Computed values

Calculations on a surface Al atom (bonded to 3 O, and to Cl of the adsorbate; 0.7 Å above the adsorbate-free surface's top heavy atom) beside intact adsorbed MoOCl4 on clean (0001)-oriented α-Al₂O₃ surface (coverage 0.73 per nm²) with r²SCAN ΔSCF on r²SCAN+rVV10 geometries (remark: its lab check passed, but had no case like this; partly dissociated, with a bond stretched by over 18%; a bond of the surface opens) yield an Al 2p3/2 binding energy shift relative to the substrate peak of 0.58 eV, an Al 2p3/2 initial-state shift vs. the substrate line of 0.43 eV and a ΔBE_final(Al 2p3/2) vs. substrate peak of 0.15 eV.